First-principles data

barium hydroxide bromide (Ba(OH)Br) (Pnma, No. 62); DD-r²SCANH with spin-orbit coupling; excess of the least direct gap over the band gap by DD-r2SCANH 0.00 eV
NaAcPo2 (R-3m); r²SCAN+rVV10; volume 38.5 Å³/atom
LaRh (Pm-3m), (210) surface; DFT-PBE; surface energy 0.88 J/m2
NbSBr (R3m, No. 160); DFT-HSE06; calculated band gap 1.15 eV